DFT results

With r²SCAN + a Boltzmann size-effect model, we obtain for B2 PdAl in Pm-3m (averaged over orientations, single crystal with fully diffuse surfaces) (remark: not checked against measurements; its bulk resistivity comes from a calculation that missed its lab check) a thin-film resistivity at 295 K and 5 nm thickness of 15.6 micro-ohm cm, a thin-film resistivity at 295 K and 10 nm thickness of 11.7 micro-ohm cm, a thin-film resistivity at 295 K and 20 nm thickness of 9.51 micro-ohm cm and a thin-film resistivity at 295 K and 50 nm thickness of 8.11 micro-ohm cm.
Calculations on LiPd in P-6m2 ((11-20) top surface, current along [0001], single crystal with fully diffuse surfaces) with r²SCAN + a Boltzmann size-effect model (remark: not checked against measurements; its bulk resistivity comes from a calculation that missed its lab check) yield a thin-film resistivity at 295 K and 5 nm thickness of 43.3 micro-ohm cm, a thin-film resistivity at 295 K and 10 nm thickness of 27.3 micro-ohm cm and a thin-film resistivity at 295 K and 20 nm thickness of 18.4 micro-ohm cm.
With r²SCAN + a Boltzmann size-effect model, we obtain for Re3N in #187 ((10-10)-oriented single crystal, current direction [-12-10], completely diffuse boundary scattering at the surfaces) (remark: not checked against measurements; its bulk resistivity comes from a calculation that missed its lab check) a thin-film resistivity at 295 K and 5 nm thickness of 26.7 micro-ohm cm, a thin-film resistivity at 295 K and 10 nm thickness of 21.8 micro-ohm cm and a thin-film resistivity at 295 K and 20 nm thickness of 19.2 micro-ohm cm.
Calculations on L12 Pd3Sc ((001)-oriented single crystal, current direction [100], completely diffuse boundary scattering at the surfaces) with r²SCAN + a Boltzmann size-effect model (remark: not checked against measurements; its bulk resistivity comes from a calculation that missed its lab check) yield a thin-film resistivity at 295 K and 5 nm thickness of 19.4 micro-ohm cm, a thin-film resistivity at 295 K and 10 nm thickness of 15.2 micro-ohm cm and a thin-film resistivity at 295 K and 20 nm thickness of 13.0 micro-ohm cm.
Calculations on beta-PbLi in #221 (monocrystalline, zero surface specularity, mean over crystallographic orientations) with PBEsol + a Boltzmann size-effect model (remark: not checked against measurements; its bulk resistivity comes from a calculation that missed its lab check; the phonons aren't converged; the lattice has imaginary phonons at 295 K in one or more functionals) yield a thin-film resistivity at 295 K and 5 nm thickness of 22.0 micro-ohm cm, a thin-film resistivity at 295 K and 10 nm thickness of 17.0 micro-ohm cm, a thin-film resistivity at 295 K and 20 nm thickness of 14.7 micro-ohm cm and a thin-film resistivity at 295 K and 50 nm thickness of 13.4 micro-ohm cm.
Calculations on WRh3 in P63/mmc ((10-10) top surface, current in that plane and perpendicular to [0001], single crystal with fully diffuse surfaces) with r²SCAN + a Boltzmann size-effect model (remark: not checked against measurements; its bulk resistivity comes from a calculation that missed its lab check) yield a thin-film resistivity at 295 K and 5 nm thickness of 37.3 micro-ohm cm, a thin-film resistivity at 295 K and 10 nm thickness of 30.3 micro-ohm cm and a thin-film resistivity at 295 K and 20 nm thickness of 26.5 micro-ohm cm.
With r²SCAN + a Boltzmann size-effect model, we obtain for Y2Rh3Ge in R-3m ((11-20) top surface, current along [1-10-1], single crystal with fully diffuse surfaces) (remark: not checked against measurements; its bulk resistivity comes from a calculation that missed its lab check) a thin-film resistivity at 295 K and 5 nm thickness of 35.9 micro-ohm cm, a thin-film resistivity at 295 K and 10 nm thickness of 30.9 micro-ohm cm and a thin-film resistivity at 295 K and 20 nm thickness of 28.2 micro-ohm cm.
Calculations on AlRhLi2 in #216 ((110)-oriented single crystal, current direction [1-10], completely diffuse boundary scattering at the surfaces) with r²SCAN + a Boltzmann size-effect model (remark: not checked against measurements; its bulk resistivity comes from a calculation that missed its lab check) yield a thin-film resistivity at 295 K and 5 nm thickness of 12.8 micro-ohm cm, a thin-film resistivity at 295 K and 10 nm thickness of 10.3 micro-ohm cm and a thin-film resistivity at 295 K and 20 nm thickness of 8.88 micro-ohm cm.